{"formula": "HfCl4 adsorbed on GaN(10-10), with one NH2 on each top Ga and one H on each top N", "case": "coverage 1.01 per nm², intact", "xc": "r2SCAN+rVV10", "remark": "not checked against measurements", "energy of adsorption, negative when adsorption is favorable [eV]": -2.46}
{"formula": "GeF4/Cu(111), clean surface", "case": "coverage 1.14 per nm², intact", "xc": "r2SCAN+rVV10", "remark": "this method missed its lab check; at best metastable, as a reacted form is lower in r2SCAN+rVV10", "energy of adsorption, negative when adsorption is favorable [eV]": -1.15}
{"formula": "C2H4/Si(100)-(2×1)-Cl (one Cl bonded to each dimer atom)", "case": "coverage 0.85 per nm², intact", "xc": "r2SCAN+rVV10", "remark": "not checked against measurements; at best metastable, as a reacted form is lower in r2SCAN+rVV10", "energy of adsorption, negative when adsorption is favorable [eV]": -0.17}
{"formula": "SiMe3(OH) adsorbed on hydroxylated monoclinic HfO2(-111), with 2.3 terminal OH and 2.3 bridging OH per nm²", "case": "coverage 0.76 per nm², intact", "xc": "ωB97M-V//r2SCAN+rVV10", "remark": "not checked against measurements", "energy of adsorption, negative when adsorption is favorable [eV]": -1.61}